Calculated properties

We ran r2SCAN+rVV10//rev-vdW-DF2 on SiH3Cl adsorbed on Si-terminated CoSi2(111) precovered with 5.4 Co per nm² (1.12 nm² surface supercell) (remark: the same calculation in rev-vdW-DF2 missed its lab check on clean surfaces; may include the slab's own magnetism; an adsorbed state may be short-lived; it may split as it lands) and found that its adsorption energy (negative if bound) is -2.41 eV.
When the band of the antisymmetric Hf-Cl stretch of Cl bonded to Hf (one mode per cell) at the reacting site after the step Sn-O-H* + HfCl4 → Sn-O-HfCl3* + HCl (earlier: SnCl4 binds at O-H and loses Cl as HCl, then H2O replaces the grafted group's Cl with OH, releasing HCl (three times)) on α-cristobalite SiO2(101) with a single-silanol density of 4.9 nm⁻² (1.6 nm² supercell) is calculated with r2SCAN+rVV10 (remark: such values missed their lab check in r2SCAN+rVV10; the product may have lower forms; less sure, as it couples to atoms that were held), the harmonic wavenumber is 317 cm-1.
When Si_As in Al8SbAs7 (space group F-43m) (atomically ordered alloy, substitution at the 4b Wyckoff site, 4 neighbouring Al atoms, average site–Al distance 2.48 Å) is calculated with DFT-HSE06, the distance from the Si atom to its nearest neighbour, Al (charge -1) is 2.42 Å and the displacement of the Si atom from the lattice site (charge -1) is 0.01 Å.
We ran PBEsol on r2SCAN geometries on Sn migration by the vacancy mechanism in PtAl2 (space group Fm-3m) (on Al's site, paired with a vacancy of Al) (remark: the same calculation in r2SCAN missed its lab check) and found that its activation energy of diffusion at a fixed vacancy concentration is 0.78 eV.
When an O atom (bonded to 2 In and 2 Zn; 3.01 Å from the defect) at an O vacancy (charge +2; the missing O was bonded to 2 In and 2 Zn; nearest metals Zn at 2.2 Å, In at 2.5 Å, In at 2.6 Å, Zn at 2.7 Å and Zn at 3.1 Å) in amorphous In-Zn mixed oxide with a molar In-to-Zn ratio of 1:2 is calculated with DFT-r2SCAN (remark: such values missed their lab check; a learned potential made the glass; the sign means little, as η is near 1), the quadrupole coupling C_Q of ¹⁷O is -3.67 MHz and the field-gradient asymmetry η is 0.90.
When Se on O's site in alpha-Al2O3 (space group R-3c) (charge +1, spin 1/2, about C2 symmetry, nucleus: Al with 6 O at 1.85 to 2.04 Å, 4.74 Å from the atom with the most spin, mean of 2 alike) is calculated with DFT-HSE06 (remark: this charge is never the stable one), the quadrupole coupling eQVzz/h of ²⁷Al is 3.15 MHz, the field-gradient asymmetry η is 0.32, the net spin on the atom (in its Voronoi cell) is 0.005 electrons, the net s spin on the atom (in its PAW sphere) is 0.001 electrons, the net p spin on the atom (in its PAW sphere) is 0.002 electrons and the net d spin on the atom (in its PAW sphere) is 0.001 electrons.
We ran DFT-HSE06 on the Mg_Hf–Si_Hf complex in HfZrO4 (space group Pc) (polar orthorhombic phase, Hf and Zr in alternate (001) planes, charge -1, spin 1/2, about C1 symmetry, nucleus: Zr with 7 O at 2.10 to 2.22 Å, 2.15 Å from the atom with the most spin) (remark: this charge is never the stable one) and found that its net spin on the atom (in its Voronoi cell) is -0.008 electrons, its net s spin on the atom (in its PAW sphere) is -0.002 electrons and its net d spin on the atom (in its PAW sphere) is -0.007 electrons.
We ran DFT-r2SCAN on the N-decorated V_O near the interface between the (100) face of orthorhombic Hf0.5Zr0.5O2 and amorphous Al2O3 (0.7 Å from interface 1 on the amorphous Al2O3 side) (remark: one site in one model; the glass itself may hold the carrier; the passivant doesn't stay bonded at the defect; the same calculation in HSE06 missed its lab check) and found that its transition level above valence band of orthorhombic Hf0.5Zr0.5O2 (+5/+4) is 0.65 eV and its transition level above valence band of orthorhombic Hf0.5Zr0.5O2 (+5/+3) is 0.62 eV.
When a free-standing (010) slab, 2.25 nm thick, of TiSi2 (space group Cmcm) (16 atomic planes, Si termination top and bottom, bulk-truncated d12(Si–Ti) = 1.99 Å, 300 K, I ∥ [001]) is calculated with PBEsol on rescaled r2SCAN geometries (remark: not checked against measurements), the ballistic conductance per width is 13.4 G₀/nm, the ballistic conductance per cross-sectional area is 0.464 ×10¹⁵ S/m², the ratio to the bulk's ballistic conductance per area is 1.21 and the ratio to the bulk's conductivity (at the same constant relaxation time) is 1.07.
When the reaction Si-C + CH3OH → Si-OCH3 + H-C of one molecule with one Si-C bond in SiCO glass without hydrogen (carbon content 9 at.%, represented by Si42C10O64) (for a representative 1.95 Å bond between the Si under attack (bound to 2 O, 2 C) and the leaving-group C (bound to 4 Si, at 96°, 103° and 127° to the bond)) is calculated with transition-state theory on r2SCAN+rVV10 (remark: not checked against measurements; the glass is a bond-switching model; no tunnelling or back reaction), the log10 of the prefactor in s⁻¹ (including the zero-point term, 25 °C) is 12.4, the log10 of the rate constant in s⁻¹ (once the molecule is beside the bond, 400 °C) is -7.0, the log10 of the rate per bond in s⁻¹ (in equilibrium with the gas at 1 bar, 400 °C) is -10.4, the log10 of the prefactor in s⁻¹ (including the zero-point term, 400 °C) is 11.4, the log10 of the rate constant in s⁻¹ (once the molecule is beside the bond, 900 °C) is 0.5 and the log10 of the rate per bond in s⁻¹ (in equilibrium with the gas at 1 bar, 900 °C) is -4.4.
We ran DFT-r2SCAN on interstitial H in amorphous In-Ti oxide (In:Ti = 5:1) (mean over O sites bonded to 3 In) (remark: a learned potential made the glass; not checked against measurements) and found that its energy relative to the average O site (charge +1) is -0.28 eV.
When the C2H6/GaAs(110) adsorption system with a bare substrate (molecular adsorbate, areal density 0.74 nm⁻²) is calculated with RPBE-D3//r2SCAN+rVV10 (remark: the same calculation in r2SCAN+rVV10 missed its lab check), the adsorption energy (negative if bound) is -0.23 eV.
When the gas-phase abstraction SiH2I2 + GeH3 → SiH2I + GeH3I is calculated with transition-state theory with Eckart tunneling on CCSD(T)//ωB97X-D3(BJ) (remark: this method's rates of abstraction were about tenfold off measurements; its basis overbinds saddles with such heavy atoms, so the barrier is probably too low), the log10 of the rate constant in cm³ molecule⁻¹ s⁻¹ (100 °C, high-pressure limit) is -16.5, the log10 of the rate constant in cm³ molecule⁻¹ s⁻¹ (200 °C, high-pressure limit) is -15.7, the log10 of the rate constant in cm³ molecule⁻¹ s⁻¹ (300 °C, high-pressure limit) is -15.2 and the log10 of the rate constant in cm³ molecule⁻¹ s⁻¹ (400 °C, high-pressure limit) is -14.8.
When the reaction CH2NH2* → CH2* + NH2* on Pt(111) is calculated with non-spin-polarized r2SCAN+rVV10//rev-vdW-DF2 in VASP (remark: the same calculation in rev-vdW-DF2 missed its lab check; these minima needn't be the lowest), the forward barrier from the local minimum just before the transition state is 1.992 eV and the reverse barrier from the local minimum just after the transition state is 0.815 eV.
We ran RPBE on a near-interface As dangling bond with two As-Ga back bonds in Al2O3/As-terminated GaAs(001) (0.7 Å into the GaAs from interface 1, the upper As-terminated (001) face of GaAs against Al2O3, total charge 0, reaction: As-H + H′2 → As-H′ + HH′) (remark: one path at one site in one model; an end point may not be fully relaxed; more than one step, with one saddle converged; the path dips below its end; not checked against measurements) and found that its reverse barrier is 0.77 eV.
When H_i in Ga3AlP4 (space group P-43m) (ordered alloy) is calculated with r2SCAN with HSE06 band edges (remark: a lower state may be missing), the highest stable charge is 1 e and the lowest stable charge is -1 e.